Computed values

zincblende indium antimonide (F-43m, no. 216), H_{i} defect by r2SCAN, against HSE06's band edges => ΔE_form(H_i, q = +1) at the VBM 1.34 eV
AgCuHgSnSe4 (I-4), interstitial H by r2SCAN, against HSE06's band edges => ΔE_form(H_i, q = +1) at the VBM 0.95 eV
rhombohedral Cu4S16Sn7 (R3m, no. 160), H_{i} defect by r2SCAN, against HSE06's band edges => ΔE_form(H_i, q = +1) at the VBM 0.42 eV
AgZnInSe3 (Cm), interstitial H by r2SCAN+rVV10, against HSE06's band edges => ΔE_form(H_i, q = +1) at the VBM 0.82 eV
cubic In4Se4Sn (Pa-3, no. 205), H_{i} defect by r2SCAN, against HSE06's band edges => ΔE_form(H_i, q = +1) at the VBM 0.24 eV
Ag2CdSnTe4 (I-42m), interstitial H by r2SCAN, against HSE06's band edges => ΔE_form(H_i, q = +1) at the VBM 1.16 eV
cubic CoSbS (cobalt antimony sulfide) (P2_13, no. 198), H_{i} defect by r2SCAN, against HSE06's band edges => ΔE_form(H_i, q = +1) at the VBM 0.64 eV
orthorhombic ordered Hg0.75Cd0.25Se (Pmn2_1, no. 31), H_{i} defect by r2SCAN, against HSE06's band edges => ΔE_form(H_i, q = +1) at the VBM 0.54 eV
tetragonal AgAsIn2S2 (I-4m2, no. 119), H_{i} defect by r2SCAN+rVV10, against HSE06's band edges => ΔE_form(H_i, q = +1) at the VBM 0.52 eV
RhSbTe (P213), interstitial H by r2SCAN+rVV10, against HSE06's band edges => ΔE_form(H_i, q = +1) at the VBM 0.76 eV
triclinic Ag2AsCuO4 (P1, no. 1), H_{i} defect by r2SCAN, against HSE06's band edges => ΔE_form(H_i, q = +1) at the VBM -0.05 eV